Calculated properties

rev-vdW-DF2 run on the reaction N2O* → N2* + O* on Ru(0001) precovered with 1.3 dmpd per nm², 1.59 nm² cell, dmpd: 2,4-dimethylpentadienyl finished: dTS(N-O), breaking bond = 1.67 angstrom, magnitude of the imaginary vibrational wavenumber at the saddle point, slab kept rigid = 447 1/cm, q_ads(TS), net Bader charge = -1.29 e, zero-point energy correction to the forward activation energy = -0.03 eV